Computed values

PBEsol run on monoclinic KNaLi2Be4Sb3P (Cm) finished: ρ_calc = 3.661 g/cm^3, mean NN distance = 2.523 Å, lattice parameter a = 17.50 Å, unit cell dimension b = 4.041 Å, c lattice constant = 6.992 Å, β (conventional cell) = 111.2 deg
r2SCAN run on tetragonal BeNaAgSiSe4 (I-4) finished: ρ_calc = 4.377 g/cm^3, mean NN distance = 2.371 Å, lattice parameter a = 6.150 Å, c lattice constant = 9.705 Å, average distance d_avg from Ag to the 4 nearest atoms = 2.741 Å, average distance d_avg from Na to the 4 nearest atoms = 2.779 Å
r2SCAN run on LaLuPS (R3m) finished: ρ_calc = 6.703 g/cm^3, mean NN distance = 2.798 Å, lattice parameter a = 4.023 Å, c lattice constant = 19.98 Å, average distance from the Lu site to its 6 nearest neighbors = 2.766 Å
PBEsol run on rhombohedral ordered Sn0.75Ge0.25Te (R3m) finished: ρ_calc = 6.455 g/cm^3, mean NN distance = 2.961 Å, lattice parameter a = 8.778 Å, c lattice constant = 10.86 Å, average distance d_avg from Ge to the 6 nearest atoms = 3.123 Å, average distance d_avg from Sn to the 6 nearest atoms = 3.117 Å